Computed values

SrPbLuTaO₆ (space group R3, No. 146) was studied in HSE06, where its calculated band gap equals 4.26 eV.

NiMn₂S₃ (space group P6₃/mcm, No. 193) was studied in r2SCAN, where its formation energy per atom equals -0.82 eV per atom.

Within r2SCAN+U, MgMnB₂O₅ (space group P1̄, No. 2) is found to have a net spin moment of 0.00 μB/atom.

3R-Fe₂Ga₂S₅ was studied in r2SCAN, where its atomic volume equals 19.5 Å³/atom.

Within the RPA on the volume (on PBEsol's orbitals), Cs₄Sb₂S₅ (space group C2, No. 5) is found to have a V_RPA of 38.34 Å³/atom.

Within PBEsol, GdLuO₃ (space group R3c, No. 161) is found to have a static ε_r of 17.1.

Within r2SCAN+U, KFeIO₆ (space group P312, No. 149) is found to have a calculated E_g (direct) of 0.57 eV.

Within r2SCAN, NaAl₂F₇ (space group Imma, No. 74) is found to have a formation energy per atom of -3.67 eV per atom.